Calculated properties

* MgAl3 (R-3m): r²SCAN modulus of rigidity 37 GPa, Young's modulus (Y) 96 GPa
* ordered Hf0.75Ti0.25 (P-6m2): r²SCAN modulus of rigidity 58 GPa, Young's modulus (Y) 149 GPa
* GeAs2Se3 (P41212): r²SCAN+rVV10 modulus of rigidity 10 GPa, Young's modulus (Y) 27 GPa
* Cs2ZnAlAs2I (I-4m2): r²SCAN modulus of rigidity 18 GPa, Young's modulus (Y) 44 GPa
* InB3O6 (R-3): r²SCAN modulus of rigidity 22 GPa, Young's modulus (Y) 58 GPa
* Mo3O8 (Cmmm): r²SCAN modulus of rigidity 91 GPa, Young's modulus (Y) 238 GPa
* Al2O2Se (Cmc2_1): r²SCAN+rVV10 modulus of rigidity 32 GPa, Young's modulus (Y) 85 GPa
* SiTeS (I2_12_12_1): r²SCAN+rVV10 modulus of rigidity 18 GPa, Young's modulus (Y) 44 GPa
* ordered W0.25Mo0.75Re (Pm): r²SCAN modulus of rigidity 117 GPa, Young's modulus (Y) 315 GPa
* Pb7Sb2F20 (Imm2): r²SCAN+rVV10 modulus of rigidity 22 GPa, Young's modulus (Y) 58 GPa
* Mo3Tc4RuAl2 (P4/mmm): GGA-PBEsol modulus of rigidity 122 GPa, Young's modulus (Y) 316 GPa
* Ba3Mg6Bi5Sb (P-3m1): r²SCAN modulus of rigidity 25 GPa, Young's modulus (Y) 60 GPa
* Pb2HfGeO6 (R3m): r²SCAN modulus of rigidity 76 GPa, Young's modulus (Y) 198 GPa
* MgGe2Sb2Se2 (R-3m): r²SCAN+rVV10 modulus of rigidity 21 GPa, Young's modulus (Y) 52 GPa
* MoAl2As2S2 (R3m): r²SCAN modulus of rigidity 21 GPa, Young's modulus (Y) 51 GPa
* AgCuVO4 (Pnma): r²SCAN+U modulus of rigidity 33 GPa, Young's modulus (Y) 90 GPa